DFT results

CCSD(T)//ωB97X-D3(BJ) gives the protonolysis reaction ZrF4(g) + HCOOH(g) → Zr(HCOO)F3(g) + HF(g) (remark: the same calculation in ωB97M-V missed its lab check on activation energies; the saddle lies below the separated products; its basis overbinds saddles with such heavy atoms, so the barrier is probably too low) a ΔH‡ (298 K, singlet path, vs. separated reactants) of -18.9 kJ mol⁻¹. r²SCAN-D4//ωB97X-D3(BJ) predicts that the abstraction reaction Al(CH3)2Cl + OH → Al(CH2)(CH3)Cl + H2O in the gas phase (remark: the same calculation in ωB97M-V missed its lab check on activation energies; the saddle lies below the separated products) has an enthalpy of activation at 298 K (doublet pathway, from separated reactants) of -131.2 kJ mol⁻¹. PW6B95-D3(BJ)//ωB97X-D3(BJ) predicts that the silylation channel of the gas-phase Al(CH3)2Cl + Si2H6 reaction leading to Al(SiH3)(CH3)2 + SiH3Cl (remark: not checked against measurements) has a ΔH‡ (298 K, singlet path, vs. separated reactants) of 126.1 kJ mol⁻¹. r²SCAN-D4//PBE0-D3(BJ) predicts that the gas-phase reaction ZrI4 + HF → ZrFI3 + HI (remark: not checked against measurements; the barrier from the reactants' complex may be much higher) has a single-step enthalpy barrier at 298 K from separated reactants of -5.5 kJ mol⁻¹. ωB97M-V//PBE0-D3(BJ) predicts that the gas-phase reaction TiH(OEt)3 → Ti(OEt)2 + EtOH (remark: not checked against measurements; the saddle lies below the separated products; the program warned about an electronic state; the products need a change of spin) has an enthalpy of activation at 298 K (one step) of 230.0 kJ mol⁻¹, a one-step activation free energy at 298 K and 1 bar of 228 kJ mol⁻¹, a one-step activation free energy at 500 K and 1 bar of 227 kJ mol⁻¹ and a one-step activation free energy at 700 K and 1 bar of 226 kJ mol⁻¹. ωB97M(2)//PBE0-D3(BJ) gives the gas-phase reaction Mg(OEt)2 → MgH(OEt) + MeCHO (remark: not checked against measurements; the saddle lies below the separated products) an enthalpy of activation at 298 K (one step) of 131.5 kJ mol⁻¹. PBE0-D3(BJ)//ωB97X-D3(BJ) gives the vapor-phase oxidative addition (OA) step W(CO)5 + HCl → WHCl(CO)5 (remark: the same calculation in ωB97M-V missed its lab check on activation energies) a ΔH‡ (298 K, singlet path, vs. separated reactants) of -27.0 kJ mol⁻¹. PW6B95-D3(BJ)//ωB97X-D3(BJ) gives the bimolecular gas-phase addition step NH3 + OsO4 → OsO2(NH2O)(OH) (remark: not checked against measurements) a ΔH‡ (298 K, singlet path, vs. separated reactants) of 151.7 kJ mol⁻¹. ωB97M-V//PBE0-D3(BJ) gives the gas-phase reaction InH2(SMe) → InH + MeSH (remark: not checked against measurements) an enthalpy of activation at 298 K (one step) of 195.5 kJ mol⁻¹, a one-step activation free energy at 298 K and 1 bar of 196 kJ mol⁻¹, a one-step activation free energy at 500 K and 1 bar of 196 kJ mol⁻¹ and a one-step activation free energy at 700 K and 1 bar of 197 kJ mol⁻¹. ωB97M-V//ωB97X-D3(BJ) predicts that the protonolysis reaction BCl3(g) + HI(g) → BCl2I(g) + HCl(g) (remark: this method missed its lab check on activation energies) has a ΔH‡ (298 K, singlet path, vs. separated reactants) of 108.7 kJ mol⁻¹. PBE0-D3(BJ)//ωB97X-D3(BJ) predicts that the vapor-phase oxidative addition (OA) step Ir(CH2CHCH2)(CO)3 + SiH2Cl2 → Ir(CH2CHCH2)(SiH2Cl)Cl(CO)3 (remark: the same calculation in ωB97M-V missed its lab check on activation energies) has a ΔH‡ (298 K, singlet path, vs. separated reactants) of 111.7 kJ mol⁻¹. PW6B95-D3(BJ)//ωB97X-D3(BJ) gives the gas-phase ligand exchange Al(CH3CH(CH3)O)(CH3)2 + Si2H6 → AlH(CH3CH(CH3)O)(CH3) + CH3SiH2SiH3 (remark: not checked against measurements) a ΔH‡ (298 K, singlet path, vs. separated reactants) of 85.7 kJ mol⁻¹.